Simulation summary

Crystal	Space group	Case	Method	Remark	Result
amorphous InGaZnO₄ with 6.9 OH groups/nm²	-	surface O atom (bonded to H, and to Hf of the adsorbate; accepting an H bond from O, donating an H bond to O; 1.5 Å below the adsorbate-free surface's top heavy atom) beside the adsorbed product of the step O-H* + O-Hf(NMe2)3* → (O)2Hf(NMe2)2* + HNMe2 (earlier: Hf(NMe2)4 binds at O-H and loses NMe2 as HNMe2), coverage = 0.86/nm2	PBEsol ΔSCF on r²SCAN+rVV10 geometries	its lab check passed, but had no case like this; one small patch, and a learned potential made the glass; the surface is metastable, as it has a lower form; the product may have lower forms	E_B(O 1s) (adsorbate-free surface E_vac = 0, calibrated to one experimental line) 535.18 eV; oxygen 1s core-electron binding energy shift (ΔCEBE) from the same level in the substrate 0.54 eV
the aqueous oxidation of the Si-Si bond of SiF3-SiH2SiH3 (a cluster model of silicon) by HO2⁻	-	3 further explicit waters, etchant at 1 mol/L, multistep oxidation	PBE0-D3(BJ)/SMD//B3LYP-D4	this method missed its lab check; another path, with a much lower barrier, may be taken instead	Δ‡G at 25 °C (greatest increase from the reactants or any preceding local minimum) 61.8 kJ/mol; per-bond log10 TST rate (rate in s⁻¹) for 1 M etchant at T = 25 °C 2.0
amorphous Ga-Zn oxide (Ga:Zn = 5:1)	-	Ga atom (bonded to 4 O at 1.82 to 1.87 Å) (the higher in coupling of 2 such), defect-free, quenched sample 8	LAK on r²SCAN geometries	such values missed their lab check; a learned potential made the glass	⁷¹Ga quadrupolar coupling constant C_Q 10.9 MHz
otherwise H-covered Ge(110)	-	reaction Br* + H* → HBr(g) (recombinative desorption) at two top atoms that face each other across a trough (Ge-Br and Ge-H), 1.36 nm² cell	HSE06-D3(BJ)//r²SCAN+rVV10	r2SCAN+rVV10 missed its lab check on barriers; no saddle was found	E_a 2.68 eV; maximum uphill energy along the full pathway through desorption, from any state to any later one 2.68 eV
amorphous In-Ga-Zn oxide (In:Ga:Zn = 2:1:2)	-	O atom (bonded to 2 In and 2 Zn; 3.82 Å from the defect) at an O vacancy (charge +2; the missing O was bonded to 2 In, 1 Ga and 1 Zn; nearest metals Ga at 1.6 Å, Zn at 1.9 Å, In at 2.5 Å, In at 2.7 Å and In at 3.3 Å)	HSE06 on r²SCAN geometries	such values missed their lab check; a learned potential made the glass; includes a lasting rearrangement of the glass	¹⁷O quadrupolar coupling constant C_Q -3.65 MHz
Dy₂O₃	Ia3̄	argon in an interstitial position	DD-RSH-CAM	the carriers may be the host's own; a lower state may be missing; the host's gap may be too wide; this method missed its lab check; 4f levels left out	acceptor ionization energy (0/-1) 6.21 eV; (0/-1) charge transition level below the CBM 0.51 eV
one adsorbed molybdenum atom at a step with a triangular microfacet (B type) on the (0001) surface of rhenium	-	-	transition-state theory on RPBE with r²SCAN+rVV10's prefactor	the same calculation in r2SCAN+rVV10 missed its lab check on barriers; the prefactor is assumed, and may be tenfold off	interlayer mass-transport rate per path, exchange mechanism, downward, at 25 °C 0.0016 s⁻¹; interlayer mass-transport rate per path, exchange mechanism, downward, at 100 °C 1.8 s⁻¹; interlayer mass-transport rate per path, exchange mechanism, downward, at 250 °C 5400 s⁻¹; interlayer mass-transport rate per path, exchange mechanism, downward, at 400 °C 460000 s⁻¹
amorphous InGaZnO_x (In/Ga/Zn molar ratio 1/1/4)	-	O atom (neighbours Ga at 1.91 Å (which has 4 O), Ga at 1.94 Å (4 O), Zn at 2.04 Å (4 O), In at 2.28 Å (5 O); 3.13 Å from the defect) at an O vacancy holding one H (charge +1; as H on metal; the missing O was bonded to 2 In and 2 Zn; nearest metals In at 1.9 Å, Zn at 2.0 Å, Zn at 2.2 Å, In at 3.0 Å and Ga at 3.0 Å)	r²SCAN ΔSCF	not checked against measurements; a learned potential made the glass; without the cell's charged background, about 0.2 eV higher per unit of positive charge	O 1s core-level shift (CLS) from the mean O binding energy in the pristine film 0.80 eV